Simulation summary

We ran r2SCAN on CaNb4O6 (space group P4/mmm) and found that its abs. cross section per particle volume (small sphere in water, 400–700 nm) is 17 μm²/μm³ and its abs. cross section per particle volume (small sphere in water, 700–1350 nm) is 6.7 μm²/μm³.

When Sc2Rh5AlB2 (space group P4/mbm) is calculated with r2SCAN, the abs. cross section per particle volume (small sphere in water, 400–700 nm) is 13 μm²/μm³ and the abs. cross section per particle volume (small sphere in water, 700–1350 nm) is 5.5 μm²/μm³.

We ran r2SCAN on YAgAs2 (space group I4/mmm) and found that its abs. cross section per particle volume (small sphere in water, 400–700 nm) is 15 μm²/μm³ and its abs. cross section per particle volume (small sphere in water, 700–1350 nm) is 6.6 μm²/μm³.

When Sc5Rh4In (space group P4/mmm) is calculated with r2SCAN, the abs. cross section per particle volume (small sphere in water, 400–700 nm) is 20 μm²/μm³ and the abs. cross section per particle volume (small sphere in water, 700–1350 nm) is 6.4 μm²/μm³.

When BaCaGe3 (space group Cmcm) is calculated with r2SCAN, the abs. cross section per particle volume (small sphere in water, 400–700 nm) is 14 μm²/μm³ and the abs. cross section per particle volume (small sphere in water, 700–1350 nm) is 8.8 μm²/μm³.

We ran r2SCAN on LaIr3Si2 (space group P6/mmm) and found that its abs. cross section per particle volume (small sphere in water, 400–700 nm) is 20 μm²/μm³ and its abs. cross section per particle volume (small sphere in water, 700–1350 nm) is 2.8 μm²/μm³.

When Y2Pd4GaAl3 (space group P-4m2) is calculated with r2SCAN, the abs. cross section per particle volume (small sphere in water, 400–700 nm) is 34 μm²/μm³ and the abs. cross section per particle volume (small sphere in water, 700–1350 nm) is 4.5 μm²/μm³.

When PdPt3Ga (space group Cmcm) is calculated with r2SCAN, the abs. cross section per particle volume (small sphere in water, 400–700 nm) is 14 μm²/μm³ and the abs. cross section per particle volume (small sphere in water, 700–1350 nm) is 3.5 μm²/μm³.

When Zr4TiFe5 (space group P4/mmm) is calculated with r2SCAN, the abs. cross section per particle volume (small sphere in water, 400–700 nm) is 13 μm²/μm³ and the abs. cross section per particle volume (small sphere in water, 700–1350 nm) is 6.7 μm²/μm³.

We ran r2SCAN+rVV10 on Ba2RhZnN (space group P4/mmm) and found that its abs. cross section per particle volume (small sphere in water, 400–700 nm) is 29 μm²/μm³ and its abs. cross section per particle volume (small sphere in water, 700–1350 nm) is 10 μm²/μm³.

We ran r2SCAN on ScMg (space group P4/nmm) and found that its abs. cross section per particle volume (small sphere in water, 400–700 nm) is 17 μm²/μm³ and its abs. cross section per particle volume (small sphere in water, 700–1350 nm) is 4.8 μm²/μm³.

When β″-MgAl3 is calculated with r2SCAN, the abs. cross section per particle volume (small sphere in water, 400–700 nm) is 3.5 μm²/μm³ and the abs. cross section per particle volume (small sphere in water, 700–1350 nm) is 1.7 μm²/μm³.

When Sc2BiAs (space group P6_3/mmc) is calculated with r2SCAN, the abs. cross section per particle volume (small sphere in water, 400–700 nm) is 11 μm²/μm³ and the abs. cross section per particle volume (small sphere in water, 700–1350 nm) is 5.9 μm²/μm³.

When YRhIn (space group P-62m) is calculated with r2SCAN, the abs. cross section per particle volume (small sphere in water, 400–700 nm) is 16 μm²/μm³ and the abs. cross section per particle volume (small sphere in water, 700–1350 nm) is 6.5 μm²/μm³.

We ran r2SCAN+rVV10 on La3MgO (space group Cmmm) and found that its abs. cross section per particle volume (small sphere in water, 400–700 nm) is 28 μm²/μm³ and its abs. cross section per particle volume (small sphere in water, 700–1350 nm) is 4.9 μm²/μm³.

When Pd4BiAs3 (space group Imm2) is calculated with r2SCAN, the abs. cross section per particle volume (small sphere in water, 400–700 nm) is 15 μm²/μm³ and the abs. cross section per particle volume (small sphere in water, 700–1350 nm) is 3.6 μm²/μm³.